Simulation summary

(021)-oriented Au2Se3Sn surface in Cc; r²SCAN+rVV10 (remark: may be polar); surface energy γ: 0.42 J m-2
pyrochlore Nd2O7Pt2; HSE06 with spin-orbit coupling where it matters, at 300 K (remark: without spin-orbit coupling); electron density-of-states effective mass (HSE06): 1.44 m0
KLiS2Zn in I-4m2; r2SCAN meta-GGA; net magnetic moment μ: 0.00 μB per atom
O11Sb2Zr4 in C2/c; HSE06 hybrid DFT; calculated smallest direct gap: 4.53 eV
arsenopyrite-type AsFeTe; r²SCAN+rVV10; cell volume per atom: 17.7 Å^3/atom
Cu2MgS4Si in Pmn2_1; a search for surface states (r²SCAN); calculated surface Eg with a semi-local functional: 2.18 eV
orthorhombic MnCoSi in Pnma; a learned potential, on slabs that it relaxed and DFT didn't; area-weighted surface energy of the Wulff shape (MLIP-relaxed slabs, no DFT relaxation): 2.30 J m-2; area fraction of the dominant facet family in the Wulff shape (MLIP-relaxed slabs, no DFT relaxation): 29 %; equilibrium morphology flatness from MLFF-optimised slabs without DFT re-optimisation: 1.046; elongation of the Wulff polyhedron based on surface slabs relaxed by a machine-learned force field instead of DFT: 1.08; Wulff particle sphericity Ψ (surface slabs relaxed by a machine-learning force field, not DFT): 0.97
Ir2Ru in Immm; r2SCAN meta-GGA; mean formation energy of a set of vacancies: 2.26 eV
(11-1)-oriented O16Se16SnZn31 surface in C2; r2SCAN meta-GGA; surface energy γ: 0.50 J m-2
BeTe2Zn in I-42d; HSE06 hybrid DFT; calculated smallest direct gap: 2.87 eV; calculated E_gap with SO coupling: 2.50 eV
BaSnF4 in P4/nmm, scheme: MBD-FI, parts: layers; HSE06 without dispersion (on r²SCAN+rVV10's structures); HSE06 exfoliation energy without dispersion correction: -1.0 meV Å⁻²
(100)-oriented As4BeCdSi2 surface in I-4; r2SCAN meta-GGA; electron affinity (semilocal DFT): 3.73 eV; semilocal IP: 5.17 eV
SeZn in Fm-3m; r²SCAN+rVV10; mass density: 6.47 g/cm3; energy above the convex hull of competing phases: 285 meV per atom; atomisation energy per atom: 2.74 eV per atom; N(EF): 0.23 per eV per atom; vs experimental value: SeZn (F-43m): density 5.26 g/cm³ (300 K), cohesive energy 119.2 kcal/mol (atomization energy per formula unit)
Sr2InTaO6 in P21/c; r2SCAN meta-GGA; mean linear thermal expansion coefficient at room temperature within the full quasi-harmonic approximation (r2SCAN): 8.4 ×10⁻⁶ K⁻¹; absolute ratio of negative- to positive-Grüneisen mode contributions to thermal expansion at room temperature, calculated with r²SCAN: 0.00 %
CdHg2SeTe2 in Cmc2_1; r2SCAN meta-GGA; net magnetic moment μ: 0.00 μB per atom
B6Ba2O12Pb in R-3; r2SCAN meta-GGA; mass density: 4.36 g/cm3; energy above the convex hull of competing phases: 10 meV per atom; atomisation energy per atom: 6.40 eV per atom
AgFe3Pt4 in P4/mmm; r2SCAN meta-GGA; modulus of rigidity (G): 68 GPa; elastic modulus (E): 184 GPa
Bi2OTe2 in P4/nmm; r²SCAN+rVV10; enthalpy of formation: -0.54 eV per atom
YGa3 in P63/mmc, (30-31) surface; r²SCAN+rVV10; work function Φ: 4.30 eV
S3Ti in P2_1/m; r²SCAN, over all directions; CBM effective mass: 0.89 m0
TbPtSn in P-62m; r2SCAN meta-GGA; cell volume per atom: 21.7 Å^3/atom
MnTa2V3 in R-3m; r2SCAN meta-GGA; net magnetic moment μ: 0.00 μB per atom
(001)-oriented La2SnTe surface in I4_1/amd; r2SCAN meta-GGA; r2SCAN-calculated energy of nondissociative adsorption of H2: -0.16 eV
Ba16RhZr3Ti12O48 in R3m; r2SCAN meta-GGA; cell volume per atom: 13.3 Å^3/atom